DFT results

- ordered K1.5Na0.5MgCl4 (space group P-3m1): r2SCAN+rVV10 mean electron effective mass 0.45 m_e